{"compound": "BiMg2SbO6", "space_group": "#146", "method": "r²SCAN", "Sb 5p electron count per atom (filled states)": 1.1, "DOS-weighted average of E − E_VBM over occupied Sb 5p states [eV]": -5.03, "O 2p electron count per atom (filled states)": 5.2, "DOS-weighted average of E − E_VBM over occupied O 2p states [eV]": -2.95}
{"compound": "CsMoCl6", "space_group": "#160", "method": "r2SCAN+U+rVV10", "Cs 5p electron count per atom (filled states)": 6.0, "DOS-weighted average of E − E_VBM over occupied Cs 5p states [eV]": -6.20, "Mo 4d electron count per atom (filled states)": 4.4, "Cl 3p electron count per atom (filled states)": 5.4, "DOS-weighted average of E − E_VBM over occupied Cl 3p states [eV]": -1.95}